Simulation summary

Q: What does harmonic transition-state theory on rev-vdW-DF2 give for Co(CO)2* dissociation into Co(CO)* and CO* on the Co/Si-terminated CoSi2(110) surface (remark: this method missed its lab check on barriers; no saddle was found on the path)?
A: The log10 of the rate constant of the forward reaction in s⁻¹ at 200 °C is 12.2, the log10 of the rate constant of the forward reaction in s⁻¹ at 300 °C is 12.5, the log10 of the rate constant of the forward reaction in s⁻¹ at 400 °C is 12.7 and the log10 of the site-normalized backward rate constant in s⁻¹ at unit coverages, 300 °C is 0.4.

Q: What does harmonic transition-state theory on RPBE//rev-vdW-DF2 give for the reaction Ru(EtCp)(dmpd)* → Ru(cyclo[C(CHCH3)CHCHCHCH])(dmpd)* + H* on Ru(0001) precovered with 1.3 (EtCp) per nm² (1.59 nm² cell, dmpd: 2,4-dimethylpentadienyl) (remark: may be too fast, as any rise to the separated fragments isn't counted; the reactant is unbound in this method, so this means little)?
A: The log10 of the rate constant of the forward reaction in s⁻¹ at 200 °C is 6.2, the log10 of the rate constant of the forward reaction in s⁻¹ at 300 °C is 7.5 and the log10 of the rate constant of the forward reaction in s⁻¹ at 400 °C is 8.3.